Simulation summary

r²SCAN gives LiAg<sub>3</sub>O<sub>2</sub> (space group Ibam, no. 72) a vibrational free energy F<sub>vib</sub> at T = 50 K of 44 meV atom⁻¹, a vibrational free energy F<sub>vib</sub> at T = 100 K of 40 meV atom⁻¹, a vibrational free energy F<sub>vib</sub> at T = 200 K of 22 meV atom⁻¹, a vibrational free energy F<sub>vib</sub> at T = 298 K of -5 meV atom⁻¹, a vibrational free energy F<sub>vib</sub> at T = 600 K of -129 meV atom⁻¹ and a vibrational free energy F<sub>vib</sub> at T = 1000 K of -350 meV atom⁻¹.
r²SCAN predicts that CdZnSeS (space group R3m) has a vibrational free energy F<sub>vib</sub> at T = 50 K of 28 meV atom⁻¹, a vibrational free energy F<sub>vib</sub> at T = 100 K of 23 meV atom⁻¹, a vibrational free energy F<sub>vib</sub> at T = 200 K of 1 meV atom⁻¹, a vibrational free energy F<sub>vib</sub> at T = 298 K of -32 meV atom⁻¹, a vibrational free energy F<sub>vib</sub> at T = 600 K of -177 meV atom⁻¹ and a vibrational free energy F<sub>vib</sub> at T = 1000 K of -429 meV atom⁻¹.